Simulation summary

[the study of a defect (r²SCAN, against HSE06's band edges)] zircon-type ZrSiO4, interstitial Mg (Mg(i)): defect formation energy at mid-gap under the most favorable growth conditions = 0.96 eV, ΔE_f of the interstitial (E_F at mid-gap, μ of the pure element) = -0.52 eV
[r2SCAN meta-GGA] BiGeTe3 (space group R-3): atomic volume = 35.6 A^3/atom
[r2SCAN meta-GGA] MgZn7Sn8As16 (space group I-4), (114) surface: surface energy = 0.70 J/m2
[r2SCAN meta-GGA] SrH(OH) (space group P2_1/m), (10-1) surface plane: surface energy = 0.27 J/m2
[DFT (PBEsol)] ZrCoP (space group Pnma): heat of formation = -1.28 eV/atom
[r²SCAN+U] Zn2FeCr3O8 (space group R-3m): net magnetic moment μ = 0.00 μ_B/atom
[r2SCAN meta-GGA] ScPd2In2 (space group P-3m1), (10-10) surface plane: surface energy = 1.26 J/m2
[r2SCAN meta-GGA] ZnIn2GeO6 (space group R3): atomic volume = 11.2 A^3/atom
[r2SCAN meta-GGA] Li2AgAl (space group F-43m): heat of formation = -0.23 eV/atom
[r2SCAN meta-GGA] LaSbO4 (space group P2_1/c): theoretical density = 6.52 g/cm3, energy relative to the most stable decomposition products = -43 meV per atom, cohesive energy of the solid = 5.53 eV/atom
[RPBE against the same mixture relaxed again] AuTi5N4 (space group R-3m), compare: mixture: ΔE_RPBE vs. competing-phase mixture = 26 meV per atom
[r2SCAN meta-GGA] LuRuB2 (space group Pnma), (100) surface plane: surface energy = 2.62 J/m2
[r²SCAN+rVV10] Mn3FeGe2 (space group Amm2): heat of formation = -0.11 eV/atom
[r2SCAN meta-GGA] Sr2Cu3 (space group Cmcm): atomic volume = 24.6 A^3/atom
[r2SCAN meta-GGA] defect chalcopyrite HgGa2Se4: electron effective mass m* = 0.15 mₑ
[B3LYP] RbBa7W8O32 (space group P1): maximum magnetic moment on an individual atom = 0.51 μ_B, saturation magnetization = 0.01 T